Simulation summary

Formula  Symmetry  Case  Method  Remark  Isotropic part of the ⁸⁹Y hyperfine tensor [MHz]  Axial component b of the ⁸⁹Y hyperfine tensor (where A∥ = a + 2b) [MHz]
C-type yttrium oxide  -  N–N defect pair (N<sub>O</sub>–N<sub>O</sub>), charge +3, spin 1/2, about C1 symmetry, nucleus: Y with 5 O at 2.15 to 2.31 Å and 1 N at 2.62 Å, 3.35 Å from the atom with the most spin  PBEsol on HSE06 geometries  the isotropic part lacks core polarization  -9.88  -1.89
aluminum nitride  -  O–Y defect pair (O<sub>N</sub>–Y<sub>Al</sub>), charge 0, spin 1/2, about C1 symmetry, nucleus: Y with 4 N at 2.14 to 2.92 Å and 1 O at 2.22 Å, part of the defect, 2.99 Å from the atom with the most spin  r2SCAN on HSE06 geometries  this charge is never the stable one; the isotropic part lacks core polarization  -68.7  -12.0
alpha-alumina  R-3c, no. 167  Ca–Y defect pair (Ca<sub>Al</sub>–Y<sub>Al</sub>), charge 0, spin 1/2, about C1 symmetry, nucleus: Y with 8 O at 2.07 to 3.00 Å, part of the defect, 4.13 Å from the atom with the most spin  PBEsol on HSE06 geometries  the isotropic part lacks core polarization  -6.33  -5.60
ZrSiO4  I41/amd  F on O's site next to Y on Zr's site, charge +1, spin 1/2, about C1 symmetry, nucleus: Y with 7 O at 2.15 to 2.62 Å and 1 F at 2.34 Å, part of the defect, 2.62 Å from the atom with the most spin  r2SCAN on HSE06 geometries  the isotropic part lacks core polarization  3.10  -1.13
HfZrO4  Pc  Al on Hf's site next to Y on Hf's site, polar orthorhombic phase, Hf and Zr in alternate (001) planes, charge -1, spin 1/2, about C1 symmetry, nucleus: Y with 7 O at 2.14 to 2.56 Å, part of the defect, 2.56 Å from the atom with the most spin  DD-PBE0 on HSE06 geometries  this charge is never the stable one; the isotropic part lacks core polarization  -0.07  -0.95